## HfO2 on gallium-terminated (001) GaAs, Hf atom (bonded to 7 O at 2.05 to 2.38 Å and 1 H at 2.43 Å; 2.3 Å into the amorphous HfO2 from the interface) in a stack
r2SCAN ΔSCF on HSE06 geometries results
remark: atoms' shifts narrowly missed their lab check; one small model of the interface; the frozen core made Hf's shifts 21% too large in test molecules
core-level Hf 4f binding-energy shift (relative to the mean line inside the amorphous HfO2): -0.12 eV

## monoclinic hafnium(IV) oxide in P21/c, No. 14, pair made of Ti incorporated on the Hf sublattice and a vacancy on the O sublattice, charge +2, on the O site with 3 Hf at 2.04 to 2.14 Å, atom: Hf with 6 O at 2.03 to 2.20 Å, 2.3 Å from the defect
PBEsol ΔSCF on r2SCAN geometries results
remark: such values missed their lab check, which had only other elements; the frozen core may make Hf's shifts 10 to 20% too large
core-level Hf 4f binding-energy shift (relative to the perfect crystal): 0.53 eV

## α-quartz SiO2 in P3221, Hf on Si's site next to P on Si's site, charge +1, atom: Hf with 4 O at 1.90 to 2.00 Å, part of the defect
r2SCAN ΔSCF results
remark: such values missed their lab check, which had only other elements; the frozen core may make Hf's shifts 10 to 20% too large
core-level Hf 4f binding-energy shift (relative to Hf on Si's site at charge 0): 1.24 eV
initial-state part of the Hf 4f shift (relative to Hf on Si's site at charge 0): 1.25 eV
final-state (screening) part of the Hf 4f shift (relative to Hf on Si's site at charge 0): -0.01 eV

## a-HfO2/a-Al2O3 stack, Hf atom (bonded to 7 O at 1.97 to 2.50 Å; 3.4 Å from the defect's centre; 1.0 Å into the amorphous HfO2 from the interface) at interstitial H (charge +1; 1.9 Å into the amorphous Al2O3 from the interface) in a stack
PBEsol ΔSCF on HSE06 geometries results
remark: atoms' shifts narrowly missed their lab check; one small model of the interface; the frozen core made Hf's shifts 21% too large in test molecules
core-level Hf 4f binding-energy shift (relative to the same atom without the defect): 0.19 eV
initial-state part of the Hf 4f shift (relative to the same atom without the defect): 0.18 eV
final-state (screening) part of the Hf 4f shift (relative to the same atom without the defect): 0.01 eV

## m-HfO2(001) on a-SiO2, Hf atom (bonded to 6 O at 1.92 to 2.20 Å; 5.3 Å from the defect's centre; 1.2 Å into the monoclinic HfO2 from the interface) at interstitial H (charge +1; 1.5 Å into the amorphous SiO2 from the interface) in a stack
HSE06 ΔSCF results
remark: atoms' shifts narrowly missed their lab check; one small model of the interface; the frozen core made Hf's shifts 21% too large in test molecules
core-level Hf 4f binding-energy shift (relative to the mean line inside the monoclinic HfO2 without the defect): -0.06 eV

## MIM structure with a monoclinic HfO2(010) dielectric, TiN(001) electrodes and 3.7 × 10¹⁴ cm⁻² of excess O, Hf atom (bonded to 7 O at 2.16 to 2.30 Å and 1 C at 2.25 Å; bonded to the added C; 3.1 Å into the monoclinic HfO2(010) from the electrode's outer plane) at C on O's site (2.2 Å into the monoclinic HfO2(010) from the electrode's outer plane) in a stack
PBEsol ΔSCF on r2SCAN geometries results
remark: atoms' shifts narrowly missed their lab check; one small model of the interface; the frozen core made Hf's shifts 21% too large in test molecules
core-level Hf 4f binding-energy shift (relative to the same atom without the defect): -0.46 eV
initial-state part of the Hf 4f shift (relative to the same atom without the defect): -0.33 eV
final-state (screening) part of the Hf 4f shift (relative to the same atom without the defect): -0.13 eV

## HfO2 on indium-terminated (001) InAs, Hf atom (bonded to 6 O at 1.94 to 2.29 Å; 5.6 Å into the amorphous HfO2 from the interface) in a stack
r2SCAN ΔSCF on HSE06 geometries results
remark: atoms' shifts narrowly missed their lab check; one small model of the interface; the frozen core made Hf's shifts 21% too large in test molecules
core-level Hf 4f binding-energy shift (relative to the mean line inside the amorphous HfO2): -0.35 eV

## hafnium zirconate in Pc, No. 7, vacancy on the Hf sublattice, polar orthorhombic phase, Hf and Zr in alternate (001) planes, charge -2, atom: Hf with 6 O at 2.01 to 2.22 Å, 3.9 Å from the defect
PBEsol ΔSCF on r2SCAN geometries results
remark: such values missed their lab check, which had only other elements; the frozen core may make Hf's shifts 10 to 20% too large
core-level Hf 4f binding-energy shift (relative to the perfect crystal): -0.14 eV

## (100)-oriented orthorhombic Hf0.5Zr0.5O2 on amorphous SiO2, Hf atom (bonded to 6 O at 2.04 to 2.22 Å; 2.2 Å from the defect's centre; 1.5 Å into the orthorhombic Hf0.5Zr0.5O2 from the interface) at an O vacancy (charge +2; 0.4 Å into the orthorhombic Hf0.5Zr0.5O2 from the interface) in a stack
HSE06 ΔSCF results
remark: atoms' shifts narrowly missed their lab check; one small model of the interface; the alloy is an ordered stand-in; atoms move off their sites; the frozen core made Hf's shifts 21% too large in test molecules
core-level Hf 4f binding-energy shift (relative to the same atom without the defect): 1.02 eV

## a-HfO2/a-InGaZn4O7 stack, Hf atom (bonded to 6 O at 1.98 to 2.20 Å; 1.7 Å into the amorphous HfO2 from the interface) in a stack
r2SCAN ΔSCF on HSE06 geometries results
remark: atoms' shifts narrowly missed their lab check; one small model of the interface; the frozen core made Hf's shifts 21% too large in test molecules
core-level Hf 4f binding-energy shift (relative to the mean line inside the amorphous HfO2): -0.10 eV

## orthorhombic-phase Hf0.5Zr0.5O2 with TiN(111) top and bottom electrodes and 5.6 O atoms added per nm², Hf atom (bonded to 5 O at 2.05 to 2.15 Å and 1 F at 2.17 Å; bonded to the added F; 3.0 Å into the orthorhombic Hf0.5Zr0.5O2 from the electrode's outer plane that the polarization points towards) at F on O's site (2.0 Å into the orthorhombic Hf0.5Zr0.5O2 from the electrode's outer plane that the polarization points towards) in a stack
LAK ΔSCF on r2SCAN geometries results
remark: atoms' shifts narrowly missed their lab check; one small model of the interface; the oxide has a head-to-head domain wall; without the defect, a final state screened by an electron from the metal, up to 1 eV under the poorly screened one; a final state screened by an electron from the metal, up to 1 eV under the poorly screened one; the frozen core made Hf's shifts 21% too large in test molecules
core-level Hf 4f binding-energy shift (relative to the same atom without the defect): -0.42 eV

## monoclinic HfO2(010) between Mo(110) electrodes with 5.6 more O per nm², Hf atom (bonded to 7 O at 2.01 to 2.24 Å; 3.2 Å into the monoclinic HfO2(010) from the electrode's outer plane) in a stack
PBEsol ΔSCF on r2SCAN geometries results
remark: atoms' shifts narrowly missed their lab check; one small model of the interface; the shift's zero is unsure by a few tenths of an eV; the frozen core made Hf's shifts 21% too large in test molecules
core-level Hf 4f binding-energy shift (relative to the mean line 3 to 5.5 Å from the metal in the monoclinic HfO2(010)): -0.29 eV
initial-state part of the Hf 4f shift (relative to the mean line 3 to 5.5 Å from the metal in the monoclinic HfO2(010)): -0.29 eV
final-state (screening) part of the Hf 4f shift (relative to the mean line 3 to 5.5 Å from the metal in the monoclinic HfO2(010)): 0.00 eV

## a-HfO2/a-In3GaZn2O8 stack, Hf atom (bonded to 5 O at 1.95 to 2.15 Å and 1 F at 2.17 Å; bonded to the added F; 1.5 Å into the amorphous HfO2 from the interface) at an O vacancy with added F (charge +1; 0.6 Å into the amorphous In3GaZn2O8 from the interface) in a stack
HSE06 ΔSCF results
remark: atoms' shifts narrowly missed their lab check; one small model of the interface; includes a wider rearrangement of the stack; the frozen core made Hf's shifts 21% too large in test molecules
core-level Hf 4f binding-energy shift (relative to the mean line inside the amorphous HfO2 without the defect): 0.14 eV

## Si(001)/SiO2/Hf0.5Zr0.5O2 stack, Hf atom (bonded to 6 O at 2.00 to 2.13 Å; 3.8 Å into the amorphous Hf0.5Zr0.5O2 from the SiO2/Hf0.5Zr0.5O2 interface nearest the channel's lower face) in a stack
HSE06 ΔSCF results
remark: atoms' shifts narrowly missed their lab check; one small model of the interface; a final state kept from drawing electrons into an empty level; the frozen core made Hf's shifts 21% too large in test molecules
core-level Hf 4f binding-energy shift (relative to the mean line inside the amorphous Hf0.5Zr0.5O2): -0.33 eV

## 1L MoS2 covered by amorphous HfO2, Hf atom (bonded to 5 O at 1.93 to 2.13 Å; 2.6 Å from the defect's centre; 2.2 Å into the amorphous HfO2 from the interface) at an O vacancy (charge +2; 2.1 Å into the amorphous HfO2 from the interface) in a stack
r2SCAN ΔSCF on HSE06+D3(BJ) geometries results
remark: atoms' shifts narrowly missed their lab check; one small model of the interface; the frozen core made Hf's shifts 21% too large in test molecules
core-level Hf 4f binding-energy shift (relative to the mean line inside the amorphous HfO2 without the defect): 0.20 eV

## orthorhombic Hf0.5Zr0.5O2 MIM structure (W(001) electrodes, O excess of 6.0 atoms/nm²), Hf atom (bonded to 6 O at 1.95 to 2.74 Å and 1 F at 2.23 Å; bonded to the added F; 3.2 Å into the orthorhombic Hf0.5Zr0.5O2 from the electrode's outer plane that the polarization points away from) at F on O's site (1.9 Å into the orthorhombic Hf0.5Zr0.5O2 from the electrode's outer plane that the polarization points away from) in a stack
LAK ΔSCF on r2SCAN geometries results
remark: atoms' shifts narrowly missed their lab check; one small model of the interface; the stack has a lower, rebuilt form; the frozen core made Hf's shifts 21% too large in test molecules
core-level Hf 4f binding-energy shift (relative to the same atom without the defect): 0.02 eV

## monoclinic HfO2(010) between Pt(111) electrodes, Hf atom (bonded to 7 O at 2.06 to 2.29 Å; 5.1 Å into the monoclinic HfO2(010) from the electrode's outer plane) in a stack
r2SCAN ΔSCF results
remark: atoms' shifts narrowly missed their lab check; one small model of the interface; the shift's zero is unsure by a few tenths of an eV; the frozen core made Hf's shifts 21% too large in test molecules
core-level Hf 4f binding-energy shift (relative to the mean line 3 to 5.5 Å from the metal in the monoclinic HfO2(010)): 0.29 eV

## HfO2 on (0001) GaN, Hf atom (bonded to 7 O at 2.07 to 2.26 Å; 5.2 Å into the amorphous HfO2 from the interface at the N face (000-1) of GaN) in a stack
r2SCAN ΔSCF on HSE06 geometries results
remark: atoms' shifts narrowly missed their lab check; one small model of the interface; the frozen core made Hf's shifts 21% too large in test molecules
core-level Hf 4f binding-energy shift (relative to the mean line inside the amorphous HfO2): 0.13 eV

## amorphous HfO2 MIM capacitor with W(110) electrodes, Hf atom (bonded to 5 O at 2.05 to 2.17 Å and 1 W at 3.32 Å; 2.7 Å into the amorphous HfO2 from the electrode's outer plane) in a stack
r2SCAN ΔSCF results
remark: atoms' shifts narrowly missed their lab check; one small model of the interface; the stack has a lower, rebuilt form; a final state screened by an electron from the metal, up to 1 eV under the poorly screened one; the shift's zero is unsure by a few tenths of an eV; the frozen core made Hf's shifts 21% too large in test molecules
core-level Hf 4f binding-energy shift (relative to the mean line 3 to 5.5 Å from the metal in the amorphous HfO2): -0.59 eV

## HfO2 on indium-terminated (001) InP, Hf atom (bonded to 6 O at 2.01 to 2.20 Å; 5.8 Å into the amorphous HfO2 from the interface) in a stack
PBEsol ΔSCF on HSE06 geometries results
remark: atoms' shifts narrowly missed their lab check; one small model of the interface; the frozen core made Hf's shifts 21% too large in test molecules
core-level Hf 4f binding-energy shift (relative to the mean line inside the amorphous HfO2): 0.02 eV
initial-state part of the Hf 4f shift (relative to the mean line inside the amorphous HfO2): 0.00 eV
final-state (screening) part of the Hf 4f shift (relative to the mean line inside the amorphous HfO2): 0.02 eV

## Si(001) with an overlayer of HfO2, Hf atom (bonded to 7 O at 2.05 to 2.25 Å; 5.9 Å into the amorphous HfO2 from the interface) in a stack
r2SCAN ΔSCF on HSE06 geometries results
remark: atoms' shifts narrowly missed their lab check; one small model of the interface; a final state kept from drawing electrons into an empty level; the frozen core made Hf's shifts 21% too large in test molecules
core-level Hf 4f binding-energy shift (relative to the mean line inside the amorphous HfO2): 0.07 eV

## Ge(001) with an overlayer of HfO2, Hf atom (bonded to 7 O at 2.06 to 2.23 Å; 5.6 Å into the amorphous HfO2 from the interface) in a stack
r2SCAN ΔSCF on HSE06 geometries results
remark: atoms' shifts narrowly missed their lab check; one small model of the interface; the frozen core made Hf's shifts 21% too large in test molecules
core-level Hf 4f binding-energy shift (relative to the mean line inside the amorphous HfO2): 0.03 eV